1. Ca2Pt3AgZn4 in P-4m2: r²SCAN calculated band gap with spin-orbit coupling 0.00 eV
2. monoclinic Pt5Pd5Co2 in C2/m, #12: r²SCAN calculated band gap with spin-orbit coupling 0.00 eV
3. orthorhombic Ag5Ca6Sb in Immm, #71: r²SCAN calculated band gap with spin-orbit coupling 0.00 eV
4. orthorhombic MnCuBaTe3 in Cmcm, #63: r2SCAN+rVV10 calculated band gap with spin-orbit coupling 0.00 eV
5. tetragonal Ga3ZnSb4 in I-42m, #121: r2SCAN+rVV10 calculated band gap with spin-orbit coupling 0.00 eV
6. orthorhombic Au3AgLa2 in Fmmm, #69: r²SCAN calculated band gap with spin-orbit coupling 0.00 eV
7. Ba2Zn4Ge3Bi in P-4m2: r²SCAN calculated band gap with spin-orbit coupling 0.00 eV
8. YAu3Ga2 in C2/m: r²SCAN calculated band gap with spin-orbit coupling 0.00 eV
9. monoclinic YLa3Ca2Te6 in C2/m, #12: HSE06 calculated band gap with spin-orbit coupling 0.00 eV
10. tetragonal SnYOSe2 in P4/nmm, #129: HSE06 calculated band gap with spin-orbit coupling 0.00 eV
11. Ni2PtZn2 in C2/m: r²SCAN calculated band gap with spin-orbit coupling 0.00 eV
12. CdBi2 in I4122: r2SCAN+rVV10 calculated band gap with spin-orbit coupling 0.00 eV
13. tetragonal Zn3Au4AgCa2 in P-4m2, #115: r²SCAN calculated band gap with spin-orbit coupling 0.00 eV
14. tetragonal ordered Sr4Sb0.5As2.5 in I-4, #82: r2SCAN+rVV10 calculated band gap with spin-orbit coupling 0.00 eV
15. monoclinic Bi2Mg5 in C2/c, #15: r2SCAN+rVV10 calculated band gap with spin-orbit coupling 0.00 eV
16. monoclinic ThBaTe4 in C2/m, #12: HSE06 calculated band gap with spin-orbit coupling 0.00 eV